Simulation summary

r2SCAN predicts that the (3 0 1) facet of V2Cr3Si3 (space group Ibam) has a surface energy of 2.22 J/m². r2SCAN gives the (01-15) surface of Nb2Ru3Ge2 (space group R3m) (remark: may be polar) a surface energy of 2.27 J/m². r2SCAN predicts that the (211) surface of Zn2TiO4 (space group Imma) has a surface energy of 1.05 J/m². r2SCAN gives the (101) surface of MgZnS2 (space group I-42d) a surface energy of 0.80 J/m². r2SCAN predicts that the (11-23) surface of Chevrel phase InMo6Se8 (space group R-3) has a surface energy of 0.37 J/m². r²SCAN+rVV10 gives the (1 0 0) facet of MgCdSn2P4 (space group I-4) a surface energy of 0.89 J/m². r2SCAN gives the (10-11) facet of LaAlTeO6 (space group P312) (remark: may be polar) a surface energy of 1.35 J/m². r²SCAN+rVV10 gives the (100) surface of chalcopyrite CdGeP2 (space group I-42d) a surface energy of 0.96 J/m². r2SCAN predicts that the (10-4) surface of Ba6Ga2O (space group P21/c) has a surface energy of 0.40 J/m². r2SCAN predicts that the (01-12) surface of Zr2VAl3 (space group R-3m) has a surface energy of 2.08 J/m². r2SCAN gives the (2 1 1) facet of Ni7Si16As (space group Fm-3m) (spin polarisation off) a surface energy of 0.98 J/m². r2SCAN gives the (0 1 1) facet of Fe5Pt (space group Cmmm) a surface energy of 2.51 J/m².